Cr3 Pt1 (space group Pm-3n) by r2SCAN meta-GGA → magnetic moment 0.00 Bohr magnetons per atom
Cu1 Li1 Mg1 Se4 Sn1 (space group I-4) by r2SCAN+rVV10 → magnetic moment 0.00 Bohr magnetons per atom
C2 Mn1 O6 Sr1 (space group P-1) by r2SCAN+U → magnetic moment 0.00 Bohr magnetons per atom
B4 F16 K1 Rb3 (space group Pm) by r2SCAN meta-GGA → magnetic moment 0.00 Bohr magnetons per atom
sodium cuprate(III) (NaCuO2) (space group Fd-3m) by r2SCAN+U → magnetic moment 0.50 Bohr magnetons per atom
Au1 Cs5 Sn4 (space group I-4) by r2SCAN meta-GGA → magnetic moment 0.00 Bohr magnetons per atom
Ga1 Hf2 V3 (space group P63/mmc) by r2SCAN meta-GGA (remark: the magnetic order is undecided) → magnetic moment 0.14 Bohr magnetons per atom
Al1 B23 Si5 (space group Cm) by r2SCAN+rVV10 → magnetic moment 0.00 Bohr magnetons per atom